DFT results

epsilon1-Cu3Ge (Pmmn), dilute P solute; r2SCAN (remark: it replaces Ge); solution energy E<sub>sol</sub> at solute saturation 0.47 eV; solute relaxation volume -1.9 Å³ per solute atom
N<sub>6</sub>Ta<sub>5</sub> (No. 193), dilute Nb on the Ta site; r2SCAN; solution energy E<sub>sol</sub> at solute saturation -0.08 eV; solute relaxation volume 0.2 Å³ per solute atom
CTi<sub>2</sub> (No. 227), Cu in dilute solid solution; r2SCAN (remark: it replaces Ti); solution energy E<sub>sol</sub> at solute saturation 3.23 eV; solute relaxation volume -3.5 Å³ per solute atom
GePdSc (No. 189), Cu in dilute solid solution; r2SCAN (remark: it replaces Pd); solution energy E<sub>sol</sub> at solute saturation 0.07 eV; solute relaxation volume -2.6 Å³ per solute atom
C<sub>6</sub>Mn<sub>23</sub> (No. 225), Bi in dilute solid solution; r2SCAN (remark: it replaces Mn); solution energy E<sub>sol</sub> at solute saturation 2.27 eV; solute relaxation volume 10.3 Å³ per solute atom
O<sub>4</sub>RhSr<sub>2</sub> (No. 142), Co in dilute solid solution; r2SCAN (remark: it replaces Rh); solution energy E<sub>sol</sub> at solute saturation 0.48 eV; solute relaxation volume -7.7 Å³ per solute atom; impurity magnetic moment 0.3 μ_B
GeIn<sub>4</sub>La<sub>3</sub> (No. 140), Ga in dilute solid solution; r2SCAN (remark: it replaces Ge); solution energy E<sub>sol</sub> at solute saturation 0.16 eV; solute relaxation volume 2.6 Å³ per solute atom
Co<sub>2</sub>Ga<sub>8</sub>Mn (No. 65), Au in dilute solid solution; r2SCAN (remark: it replaces Ga); solution energy E<sub>sol</sub> at solute saturation 0.47 eV; solute relaxation volume 3.1 Å³ per solute atom
InPPt<sub>5</sub> (No. 123), Si in dilute solid solution; r2SCAN (remark: it replaces P); solution energy E<sub>sol</sub> at solute saturation -0.24 eV; solute relaxation volume 0.6 Å³ per solute atom
1T-VSe2 (P-3m1), dilute Ga solute; r2SCAN+rVV10 (remark: it replaces V); solution energy E<sub>sol</sub> at solute saturation 1.19 eV; solute relaxation volume 2.5 Å³ per solute atom
OTi<sub>6</sub> (No. 163), Co in dilute solid solution; r2SCAN (remark: it replaces Ti); solution energy E<sub>sol</sub> at solute saturation 1.92 eV; solute relaxation volume -3.4 Å³ per solute atom; impurity magnetic moment 1.5 μ_B
Co<sub>7</sub>W (No. 187), Fe in dilute solid solution; r2SCAN (remark: it replaces W); solution energy E<sub>sol</sub> at solute saturation -0.49 eV; solute relaxation volume -1.2 Å³ per solute atom; impurity magnetic moment 2.9 μ_B
BaNb4O6 (P4/mmm), dilute Cu solute; r2SCAN (remark: it replaces Nb); solution energy E<sub>sol</sub> at solute saturation 2.63 eV; solute relaxation volume -3.8 Å³ per solute atom
BCo<sub>3</sub> (No. 62), Al in dilute solid solution; r2SCAN (remark: it replaces Co); solution energy E<sub>sol</sub> at solute saturation 0.43 eV; solute relaxation volume 1.8 Å³ per solute atom
Bi<sub>2</sub>CaMn (No. 129), Si in dilute solid solution; r2SCAN+rVV10 (remark: it replaces Bi); solution energy E<sub>sol</sub> at solute saturation 1.37 eV; solute relaxation volume -12.4 Å³ per solute atom
Pt<sub>8</sub>Ti (No. 139), Si in dilute solid solution; r2SCAN (remark: it replaces Ti); solution energy E<sub>sol</sub> at solute saturation 1.01 eV; solute relaxation volume -2.0 Å³ per solute atom
BCo<sub>2</sub> (No. 140), Fe in dilute solid solution; r2SCAN (remark: it replaces Co); solution energy E<sub>sol</sub> at solute saturation 0.31 eV; solute relaxation volume 1.1 Å³ per solute atom; impurity magnetic moment 2.7 μ_B
HfNi<sub>2</sub>Sb (No. 194), Mn in dilute solid solution; r2SCAN (remark: it replaces Hf); solution energy E<sub>sol</sub> at solute saturation 0.73 eV; solute relaxation volume -1.9 Å³ per solute atom; impurity magnetic moment 4.2 μ_B
V3S (P42/nbc), dilute In solute; r2SCAN (remark: it replaces S); solution energy E<sub>sol</sub> at solute saturation 1.93 eV; solute relaxation volume 13.5 Å³ per solute atom
Ge<sub>6</sub>HfMn<sub>6</sub> (No. 191), As in dilute solid solution; r2SCAN (remark: it replaces Ge); solution energy E<sub>sol</sub> at solute saturation 0.56 eV; solute relaxation volume 1.5 Å³ per solute atom; impurity magnetic moment 0.1 μ_B
GeRhTa (No. 62), As in dilute solid solution; r2SCAN (remark: it replaces Ge); solution energy E<sub>sol</sub> at solute saturation 0.16 eV; solute relaxation volume -0.1 Å³ per solute atom
Al<sub>3</sub>Ni<sub>2</sub>Y (No. 191), Sc in dilute solid solution; r2SCAN (remark: it replaces Y); solution energy E<sub>sol</sub> at solute saturation 0.01 eV; solute relaxation volume -5.0 Å³ per solute atom
cubic Laves phase Co<sub>2</sub>Ta, Al in dilute solid solution; r2SCAN (remark: it replaces Ta); solution energy E<sub>sol</sub> at solute saturation 0.76 eV; solute relaxation volume -3.0 Å³ per solute atom
AlCoMn<sub>2</sub> (No. 216), Se in dilute solid solution; r2SCAN (remark: it replaces Al); solution energy E<sub>sol</sub> at solute saturation 3.10 eV; solute relaxation volume 3.0 Å³ per solute atom; impurity magnetic moment 0.1 μ_B
Cu<sub>3</sub>Sn (No. 194), Bi in dilute solid solution; r2SCAN (remark: it replaces Sn); solution energy E<sub>sol</sub> at solute saturation 0.86 eV; solute relaxation volume 6.8 Å³ per solute atom
ordered Sn<sub>0.75</sub>Ge<sub>0.25</sub> (No. 115), dilute B on the Ge site; r2SCAN; solution energy E<sub>sol</sub> at solute saturation 1.50 eV; solute relaxation volume -29.4 Å³ per solute atom
rock-salt CTa, dilute Ca on the Ta site; r2SCAN; solution energy E<sub>sol</sub> at solute saturation 0.69 eV; solute relaxation volume 4.7 Å³ per solute atom
C14 Mn<sub>2</sub>Nb, W in dilute solid solution; r2SCAN (remark: it replaces Mn); solution energy E<sub>sol</sub> at solute saturation 0.36 eV; solute relaxation volume 2.0 Å³ per solute atom; impurity magnetic moment 0.5 μ_B
Heusler Rh2CuSn (Fm-3m), dilute Ir solute; r2SCAN (remark: it replaces Rh); solution energy E<sub>sol</sub> at solute saturation 0.16 eV; solute relaxation volume 0.6 Å³ per solute atom
Ti7SiN8 (Fm-3m), dilute V solute; r2SCAN (remark: it replaces Si); solution energy E<sub>sol</sub> at solute saturation -2.13 eV; solute relaxation volume 1.8 Å³ per solute atom; impurity magnetic moment 1.0 μ_B
MnCu3 (Pm-3m), dilute Cr solute; r2SCAN (remark: it replaces Cu); solution energy E<sub>sol</sub> at solute saturation 0.00 eV; solute relaxation volume 1.2 Å³ per solute atom; impurity magnetic moment 3.1 μ_B
Pd3B (Pnma), dilute Cu solute; r2SCAN (remark: it replaces Pd); solution energy E<sub>sol</sub> at solute saturation 0.24 eV; solute relaxation volume -2.8 Å³ per solute atom